Computed values

r²SCAN+D4 gives GaSiSe [R3m] a net magnetic moment of 0.00 μB/atom.

r2SCAN predicts that YAlN2 [Pna21] has a bulk modulus of 155 GPa.

HSE06 predicts that MgSbF5 [P2_1/c] has a formation energy of -2.90 eV/atom.

the study of adsorption in BEEF-vdW (on RPBE's structures) predicts that the (001) facet of hafnium tantalum silicide HfTaSi [I4/mmm] has a spread of the adsorption energy of H over BEEF-vdW's ensemble of 0.17 eV.